Calculated properties

AlRu (space group #221), Al-rich by 0.2 at.% | RPBE + transition-state theory with r2SCAN vibrations (remark: the same calculation in r2SCAN missed its lab check on diffusion in compounds; uses lower magnetic states in which it wasn't relaxed; a lower path may exist) | Arrhenius activation energy at 300 °C of the net-transport (not tracer) diffusivity of Ru: 2.85 eV | log10 of the net-transport (not tracer) diffusivity of Ru in cm²/s at 100 °C: -41.5 | log10 of the net-transport (not tracer) diffusivity of Ru in cm²/s at 300 °C: -28.1 | log10 of the net-transport (not tracer) diffusivity of Ru in cm²/s at 400 °C: -24.4
RuSi (space group #221), Si-rich by 0.2 at.% | r2SCAN + transition-state theory with r2SCAN vibrations (remark: this method missed its lab check on diffusion in compounds; a lower path may exist) | Arrhenius activation energy at 300 °C of the net-transport (not tracer) diffusivity of Ru: 3.82 eV | log10 of the net-transport (not tracer) diffusivity of Ru in cm²/s at 100 °C: -50.6 | log10 of the net-transport (not tracer) diffusivity of Ru in cm²/s at 300 °C: -32.6 | log10 of the net-transport (not tracer) diffusivity of Ru in cm²/s at 400 °C: -27.6 | prefactor of the net-transport (not tracer) diffusivity of Ru: 9 cm²/s | activation volume of the net-transport (not tracer) diffusivity of Ru: 1.31 atomic volumes
Ru2Si (space group #62), Si-rich by 0.2 at.% | r2SCAN + transition-state theory with r2SCAN vibrations (remark: this method missed its lab check on diffusion in compounds; a lower path may exist) | Arrhenius activation energy at 300 °C of the net-transport (not tracer) diffusivity of Ru (along c): 2.31 eV | log10 of the net-transport (not tracer) diffusivity of Ru in cm²/s at 100 °C (along c): -35.7 | log10 of the net-transport (not tracer) diffusivity of Ru in cm²/s at 300 °C (along c): -24.8 | log10 of the net-transport (not tracer) diffusivity of Ru in cm²/s at 400 °C (along c): -21.8 | prefactor of the net-transport (not tracer) diffusivity of Ru (along c): 3e-05 cm²/s | activation volume of the net-transport (not tracer) diffusivity of Ru (along c): 0.88 atomic volumes